Calculated properties

r2SCAN+rVV10 predicts that the etch step (*O)ZrF3 + H2O(g) → *OH + ZrF3(OH)(g) (H2O breaking the last Zr-O back bond; once the site has reacted with 2 HF; Zr in place of the reacting Si atom; the site also has a dative bond to *OH) on hydroxylated α-cristobalite SiO<sub>2</sub>(101) (4.9 OH/nm², single silanols) (computational cell spanning 1.63 nm² in the surface plane) has a d(O–H) of the new bond in the product of 0.96 Å.